Calculated properties

* sapphire (aluminum(III) oxide), Pb_Al defect, charge 0, spin 1/2, about C3 symmetry, nucleus: O with 3 Al at 1.81 to 1.94 Å and 1 Pb at 2.10 Å, 2.1 Å from the atom with the most spin, mean of 3 alike: r²SCAN on HSE06 geometries (remark: in a test radical the isotropic part was over 25% off the all-electron value) ¹⁷O isotropic hyperfine coupling constant -93.5 MHz, axial component of the ¹⁷O hyperfine tensor, (A∥ − A_iso)/2 -27.6 MHz
* B1 magnesium monoxide, Ni_Mg defect, charge +1, spin 1/2, about D4h symmetry, nucleus: O with 5 Mg at 2.09 to 2.11 Å and 1 Ni at 2.13 Å, 2.13 Å from the atom with the most spin, mean of 2 alike: r²SCAN on HSE06 geometries (remark: in a test radical the isotropic part was over 25% off the all-electron value) ¹⁷O isotropic hyperfine coupling constant -52.8 MHz, axial component of the ¹⁷O hyperfine tensor, (A∥ − A_iso)/2 -17.3 MHz
* α-quartz SiO2 (space group P3221), Hg on Si's site, charge +1, spin 3/2, about C1 symmetry, nucleus: O with 1 Si at 1.62 Å and 1 Hg at 1.93 Å, 2.97 Å from the atom with the most spin: DD-PBE0 on HSE06 geometries (remark: a lower, rearranged state exists; the ground state is unsure) ¹⁷O isotropic hyperfine coupling constant -4.88 MHz, axial component of the ¹⁷O hyperfine tensor, (A∥ − A_iso)/2 -2.99 MHz, quadrupolar coupling constant χ of oxygen-17 -7.32 MHz, spin density integrated over the atom's Voronoi cell 0.049 electrons
* tetragonal strontium titanium trioxide, Cr_Ti defect, charge -1, spin 3/2, about C1 symmetry, nucleus: O with 1 Ti at 1.87 Å, 1 Cr at 1.98 Å and 3 Sr at 2.67 to 2.76 Å, 1.98 Å from the atom with the most spin, mean of 3 alike: DD-PBE0 on HSE06 geometries (remark: some of the distortion may be the host's own; its structure isn't quite that of the measured centre) ¹⁷O isotropic hyperfine coupling constant 2.95 MHz, axial component of the ¹⁷O hyperfine tensor, (A∥ − A_iso)/2 0.74 MHz, quadrupolar coupling constant χ of oxygen-17 -1.77 MHz, spin density integrated over the atom's Voronoi cell 0.020 electrons
* monoclinic hafnium(IV) oxide (space group P21/c, monoclinic), (Sn_Hf–Al_Hf) defect complex, charge 0, spin 1/2, about C1 symmetry, nucleus: O with 1 Al at 1.85 Å and 2 Hf at 2.04 to 2.13 Å, 2.64 Å from the atom with the most spin: r²SCAN on HSE06 geometries (remark: a lower, rearranged state exists; in a test radical the isotropic part was over 25% off the all-electron value) ¹⁷O isotropic hyperfine coupling constant -10.1 MHz, axial component of the ¹⁷O hyperfine tensor, (A∥ − A_iso)/2 -9.42 MHz
* beta-gallium sesquioxide, (Zn_Ga–Fe_Ga) defect complex, charge -1, spin 5/2, on the Ga site with 4 O at a mean 1.84 Å and the Ga site with 6 O at a mean 2.00 Å, about C1 symmetry, nucleus: O with 3 Ga at 1.85 to 2.09 Å and 1 Fe at 2.15 Å, 2.15 Å from the atom with the most spin: HSE06 ¹⁷O isotropic hyperfine coupling constant -9.31 MHz, axial component of the ¹⁷O hyperfine tensor, (A∥ − A_iso)/2 -2.61 MHz, quadrupolar coupling constant χ of oxygen-17 -2.69 MHz, EFG asymmetry parameter η 0.46, spin density integrated over the atom's Voronoi cell 0.066 electrons, atomic s spin population ρ_s (PAW sphere) 0.006 electrons
* monoclinic ZrO2 (space group P21/c), Ru on Zr's site, charge -1, spin 1/2, about C1 symmetry, nucleus: O with 3 Zr at 2.13 to 2.28 Å and 1 Ru at 2.23 Å, 2.23 Å from the atom with the most spin: r²SCAN on HSE06 geometries (remark: in a test radical the isotropic part was over 25% off the all-electron value) ¹⁷O isotropic hyperfine coupling constant -7.16 MHz, axial component of the ¹⁷O hyperfine tensor, (A∥ − A_iso)/2 -2.51 MHz
* ordered Hf0.5Zr0.5O2 (space group Pc, monoclinic), (H_i–Sr_Hf) defect complex, polar orthorhombic phase, Hf and Zr in alternate (001) planes, charge 0, spin 1/2, about C1 symmetry, nucleus: O with 1 O at 2.08 Å, 2 Zr at 2.21 to 2.31 Å and 2 Hf at 2.23 to 2.24 Å, 2.08 Å from the atom with the most spin: r²SCAN on HSE06 geometries (remark: this charge is never the stable one; in a test radical the isotropic part was over 25% off the all-electron value) ¹⁷O isotropic hyperfine coupling constant -86.2 MHz, axial component of the ¹⁷O hyperfine tensor, (A∥ − A_iso)/2 -58.4 MHz
* HfSiO4 (space group I41/amd), N on O's site next to Y on Hf's site, charge 0, spin 1, about Cs symmetry, nucleus: O with 1 Si at 1.62 Å, 1 Hf at 2.18 Å and 1 Y at 2.25 Å, 2.67 Å from the atom with the most spin: PBEsol on HSE06 geometries ¹⁷O isotropic hyperfine coupling constant -3.83 MHz, axial component of the ¹⁷O hyperfine tensor, (A∥ − A_iso)/2 -1.82 MHz, quadrupolar coupling constant χ of oxygen-17 -2.81 MHz, spin density integrated over the atom's Voronoi cell 0.025 electrons
* wurtzite zinc monoxide, (S_O–Cu_Zn) defect complex, charge 0, spin 1/2, about Cs symmetry, nucleus: O with 3 Zn at 1.94 Å and 1 Cu at 2.12 Å, 2.12 Å from the atom with the most spin: HSE06 (remark: rough, as it's sensitive to the k-mesh) ¹⁷O isotropic hyperfine coupling constant 2.03 MHz, axial component of the ¹⁷O hyperfine tensor, (A∥ − A_iso)/2 -1.27 MHz
* α-quartz germanium(IV) oxide, (Y_Ge–N_O) defect complex, charge 0, spin 1, about C1 symmetry, nucleus: O with 2 Ge at 1.75 Å, 3.17 Å from the atom with the most spin: HSE06 ¹⁷O isotropic hyperfine coupling constant -3.14 MHz, axial component of the ¹⁷O hyperfine tensor, (A∥ − A_iso)/2 -0.90 MHz, quadrupolar coupling constant χ of oxygen-17 -7.47 MHz, EFG asymmetry parameter η 0.65, spin density integrated over the atom's Voronoi cell 0.010 electrons, atomic s spin population ρ_s (PAW sphere) 0.001 electrons
* rutile TiO2 (space group P42/mnm), Ir on Ti's site, charge +1, spin 1, about D2h symmetry, nucleus: O with 3 Ti at 1.94 to 1.98 Å, 3.56 Å from the atom with the most spin, mean of 4 alike: DD-PBE0 on HSE06 geometries ¹⁷O isotropic hyperfine coupling constant -0.84 MHz, axial component of the ¹⁷O hyperfine tensor, (A∥ − A_iso)/2 -0.39 MHz, quadrupolar coupling constant χ of oxygen-17 1.53 MHz, spin density integrated over the atom's Voronoi cell 0.007 electrons
* cubic Y2O3 (space group Ia-3), Ca on Y's site next to Zr on Y's site, charge +1, spin 1/2, on the Y site with 6 O at a mean 2.28 Å and the Y site with 6 O at a mean 2.28 Å, about C1 symmetry, nucleus: O with 3 Y at 2.30 to 2.54 Å and 1 Ca at 2.50 Å, with the most spin: DD-PBE0 on HSE06 geometries ¹⁷O isotropic hyperfine coupling constant -37.0 MHz, axial component of the ¹⁷O hyperfine tensor, (A∥ − A_iso)/2 -119 MHz, quadrupolar coupling constant χ of oxygen-17 -15.3 MHz, spin density integrated over the atom's Voronoi cell 0.817 electrons